crystal; case; theory; remark; result
the aqueous cleavage of the Sn-O bond of Sn(OH)3-OGa(OH)2(H2O) (a cluster model of an oxide of In, Ga, Zn or Sn, such as IGZO or ITO) by H2O2 (keeping its O-O bond); 3 further explicit waters, etchant at 1 mol/L, a path on which the metal first binds the new group; PBE0-D3(BJ)/SMD//B3LYP-D4; "this method missed its lab check; the metal has fewer neighbors than in many solids, so may react far more easily than its film; the metal may hold too few waters; ωB97M-V's barriers on metals are below measured ones; forms with a further bridge, which can be much lower, were left out"; "effective activation Gibbs energy at 25 °C (maximum rise above the lowest preceding minimum, reactants included) 46.4 kJ mol⁻¹; lg(k/s⁻¹) per bond from Eyring theory at 25 °C and c(etchant) = 1 mol/L 4.7"
the aqueous cleavage of the Ge-Si bond of Ge(SiH3)(OH)2-SiH3 (a cluster model of SiGe) by HF; 3 further explicit waters, etchant at 1 mol/L, associative path; LC-ωPBE-D3(BJ)/SMD//B3LYP-D4; "this method missed its lab check; ωB97M-V's barriers for Ge and SiGe are far above those from measured etch rates"; "effective activation Gibbs energy at 25 °C (maximum rise above the lowest preceding minimum, reactants included) 162.8 kJ mol⁻¹; lg(k/s⁻¹) per bond from Eyring theory at 25 °C and c(etchant) = 1 mol/L -15.7"
aqueous cleavage of the Si-O bond of Si(CH3)(OH)2-OSiH3 (a cluster model of a low-k organosilicate) by HO2⁻ (keeping its O-O bond); 1 M etchant, 3 more waters treated explicitly, associative channel; ωB97M-V/C-PCM//B3LYP-D4; this method missed its lab check; "effective activation Gibbs energy at 25 °C (maximum rise above the lowest preceding minimum, reactants included) 60.9 kJ mol⁻¹; lg(k/s⁻¹) per bond from Eyring theory at 25 °C and c(etchant) = 1 mol/L 2.1"
the aqueous oxidation of the Ge-Si bond of Ge(SiH3)(OH)2-SiH3 (a cluster model of SiGe) by Br2; 3 further explicit waters, etchant at 1 mol/L, one-step oxidation; r2SCAN-D4/SMD//B3LYP-D4; "this method missed its lab check; ωB97M-V's barriers for Ge and SiGe are far above those from measured etch rates"; "effective activation Gibbs energy at 25 °C (maximum rise above the lowest preceding minimum, reactants included) 47.1 kJ mol⁻¹; lg(k/s⁻¹) per bond from Eyring theory at 25 °C and c(etchant) = 1 mol/L 4.5"
the aqueous cleavage of the Si-O bond of Si(OH)2F-OSiH3 (a cluster model of SiO2) by HF2⁻; 3 further explicit waters, etchant at 1 mol/L, associative path; PBE0-D3(BJ)/SMD//B3LYP-D4; this method missed its lab check; "effective activation Gibbs energy at 25 °C (maximum rise above the lowest preceding minimum, reactants included) 43.4 kJ mol⁻¹; lg(k/s⁻¹) per bond from Eyring theory at 25 °C and c(etchant) = 1 mol/L 5.2"
the aqueous cleavage of the Si-O bond of SiH2(SiH3)-OH (a cluster model of silicon) by HF; 3 further explicit waters, etchant at 1 mol/L, associative path; LC-ωPBE-D3(BJ)/SMD//B3LYP-D4; this method missed its lab check; "effective activation Gibbs energy at 25 °C (maximum rise above the lowest preceding minimum, reactants included) 56.9 kJ mol⁻¹; lg(k/s⁻¹) per bond from Eyring theory at 25 °C and c(etchant) = 1 mol/L 2.8"
the aqueous oxidation of the Ge-Sn bond of GeH2(OH)-SnH3 (a cluster model of GeSn) by H2O2; 3 further explicit waters, etchant at 1 mol/L, one-step oxidation; ωB97M-V/SMD//B3LYP-D4; "this method missed its lab check; B3LYP-D4 and ωB97M-V disagree, so the saddle may be misplaced; probably too high, as this functional overestimates saddles with a long O-O bond"; "effective activation Gibbs energy at 25 °C (maximum rise above the lowest preceding minimum, reactants included) 153.1 kJ mol⁻¹; lg(k/s⁻¹) per bond from Eyring theory at 25 °C and c(etchant) = 1 mol/L -14.0; log10 of the dilute-limit bimolecular TST rate constant per bond in M⁻¹ s⁻¹ at 25 °C -14.0"
the aqueous cleavage of the Si-Si bond of SiH2(OH)-Si(SiH3)(GeH3)2 (a cluster model of SiGe) by water; 3 further explicit waters, in pure water, an alternative to the lowest path found, associative path; r2SCAN-D4/SMD//B3LYP-D4; this method missed its lab check; effective activation Gibbs energy at 25 °C (maximum rise above the lowest preceding minimum, reactants included) 77.3 kJ mol⁻¹
H3PO4-assisted water attack on B(OH)2–OSi(OH)3 with B–O bond rupture in the aqueous phase (molecular model of borosilicate glass); 1 M etchant, 3 more waters treated explicitly, associative channel; ωB97M-V/SMD//B3LYP-D4; this method missed its lab check; "effective activation Gibbs energy at 25 °C (maximum rise above the lowest preceding minimum, reactants included) 55.9 kJ mol⁻¹; lg(k/s⁻¹) per bond from Eyring theory at 25 °C and c(etchant) = 1 mol/L 3.0; log10 of the dilute-limit bimolecular TST rate constant per bond in M⁻¹ s⁻¹ at 25 °C 3.0"
aqueous cleavage of the Si-C bond of Si(OH)3-C2H5 (a cluster model of a low-k film, as made or after a plasma) by HF; 1 M etchant, 3 more waters treated explicitly, associative channel; PBE0-D3(BJ)/SMD//B3LYP-D4; this method missed its lab check; "effective activation Gibbs energy at 25 °C (maximum rise above the lowest preceding minimum, reactants included) 161.2 kJ mol⁻¹; lg(k/s⁻¹) per bond from Eyring theory at 25 °C and c(etchant) = 1 mol/L -15.4"
reaction of water with Si(OH)3–CH2SiH3 (model compound for SiC or SiCO) that cleaves the Si–C linkage in aqueous solution; direct mechanism in pure water, no adduct, 2 extra explicit H2O; r2SCAN-D4/SMD//B3LYP-D4; this method missed its lab check; "effective activation Gibbs energy at 25 °C (maximum rise above the lowest preceding minimum, reactants included) 172.3 kJ mol⁻¹; log10 of the Eyring rate constant per bond (s⁻¹) in pure water at 25 °C -17.4"
the aqueous cleavage of the Si-O bond of Si(CH3)2(OH)-OH (a cluster model of a low-k organosilicate) by H3PO4; 3 further explicit waters, etchant at 1 mol/L, direct path with no adduct; LC-ωPBE-D3(BJ)/SMD//B3LYP-D4; this method missed its lab check; "effective activation Gibbs energy at 25 °C (maximum rise above the lowest preceding minimum, reactants included) 93.3 kJ mol⁻¹; lg(k/s⁻¹) per bond from Eyring theory at 25 °C and c(etchant) = 1 mol/L -3.5"
aqueous-phase reaction of H2F3⁻ with Si(SiH3)(OH)2-SiH3 (Si cluster model) that breaks the Si-Si bond; plus 3 explicit H2O, etchant conc. 1 M, proceeding associatively on a path other than the lowest found; r2SCAN-D4/SMD//B3LYP-D4; this method missed its lab check; effective activation Gibbs energy at 25 °C (maximum rise above the lowest preceding minimum, reactants included) 54.2 kJ mol⁻¹
the aqueous cleavage of the Sc-N bond of Sc(OH)2(H2O)-NHSc(OH)2(H2O) (a cluster model of ScN) by OH⁻; 3 further explicit waters, etchant at 1 mol/L, hydrolysis; PBE0-D3(BJ)/SMD//B3LYP-D4; "this method missed its lab check; the metal has fewer neighbors than in many solids, so may react far more easily than its film; the metal may hold too few waters; ωB97M-V's barriers on metals are below measured ones; forms with a further bridge, which can be much lower, were left out"; "effective activation Gibbs energy at 25 °C (maximum rise above the lowest preceding minimum, reactants included) 34.9 kJ mol⁻¹; lg(k/s⁻¹) per bond from Eyring theory at 25 °C and c(etchant) = 1 mol/L 6.7"
GeH2(GeH3)-GeH3 + H2SO5 reaction in water (Ge–Ge bond oxidation, Ge cluster model); +3 explicit H2O, [preassociated etchant] = 1 M, one-step oxidation; r2SCAN-D4/SMD//B3LYP-D4; "this method missed its lab check; B3LYP-D4 and ωB97M-V disagree, so the saddle may be misplaced; ωB97M-V's barriers for Ge and SiGe are far above those from measured etch rates"; "effective activation Gibbs energy at 25 °C (maximum rise above the lowest preceding minimum, reactants included) 85.5 kJ mol⁻¹; log10 of the reaction rate per bond in 1/s from the Eyring equation at 25 °C with the preassociated etchant complex at 1 M -2.2"
SiGe oxide etching by OH⁻(aq) (cluster SiF3-OGe(OH)3, Si-O bond broken); 1 M etchant, 3 more waters treated explicitly, associative channel; ωB97M-V/SMD//B3LYP-D4; this method missed its lab check; "effective activation Gibbs energy at 25 °C (maximum rise above the lowest preceding minimum, reactants included) 62.8 kJ mol⁻¹; lg(k/s⁻¹) per bond from Eyring theory at 25 °C and c(etchant) = 1 mol/L 1.8"
Sc–O bond cleavage in Sc(OH)2(H2O)-OSc(OH)2(H2O) (a cluster model of Sc2O3) by HF in aqueous solution; 3 additional explicit water molecules, 1 M etchant, alternative to the lowest pathway found, incoming group binds to the metal first; LC-ωPBE-D3(BJ)/SMD//B3LYP-D4; "this method missed its lab check; the metal has fewer neighbors than in many solids, so may react far more easily than its film; the metal may hold too few waters; ωB97M-V's barriers on metals are below measured ones; forms with a further bridge, which can be much lower, were left out"; effective activation Gibbs energy at 25 °C (maximum rise above the lowest preceding minimum, reactants included) 51.7 kJ mol⁻¹
the aqueous cleavage of the Si-O bond of Si(OH)3-OSiH3 (a cluster model of SiO2) by F⁻; 2 further explicit waters, etchant at 1 mol/L, associative path; PBE0-D3(BJ)/SMD//B3LYP-D4; this method missed its lab check; "effective activation Gibbs energy at 25 °C (maximum rise above the lowest preceding minimum, reactants included) 51.3 kJ mol⁻¹; lg(k/s⁻¹) per bond from Eyring theory at 25 °C and c(etchant) = 1 mol/L 3.8"
the aqueous cleavage of the Si-N bond of Si(NH2)3-NHBH2 (a cluster model of SiBN) by acid hydrolysis with H3O⁺; 3 further explicit waters, etchant at 1 mol/L, an alternative to the lowest path found, associative path; ωB97M-V/SMD//B3LYP-D4; "this method missed its lab check; ωB97M-V's Si-N barriers are far below those from measured etch rates"; effective activation Gibbs energy at 25 °C (maximum rise above the lowest preceding minimum, reactants included) 130.5 kJ mol⁻¹
the aqueous cleavage of the Si-O bond of Si(OH)3-OB(OH)3⁻ (a cluster model of borosilicate glass) by F⁻; 3 further explicit waters, etchant at 1 mol/L, associative path; ωB97M-V/C-PCM//B3LYP-D4; "this method missed its lab check; continuum solvation is poor at so high a charge"; "effective activation Gibbs energy at 25 °C (maximum rise above the lowest preceding minimum, reactants included) 73.9 kJ mol⁻¹; lg(k/s⁻¹) per bond from Eyring theory at 25 °C and c(etchant) = 1 mol/L -0.2"
the aqueous oxidation of the Si-Si bond of Si(SiH3)2(OH)-SiH3 (a cluster model of silicon) by H2O2; 3 further explicit waters, etchant at 1 mol/L, multistep oxidation; ωB97M-V/C-PCM//B3LYP-D4; this method missed its lab check; "effective activation Gibbs energy at 25 °C (maximum rise above the lowest preceding minimum, reactants included) 110.0 kJ mol⁻¹; lg(k/s⁻¹) per bond from Eyring theory at 25 °C and c(etchant) = 1 mol/L -6.5"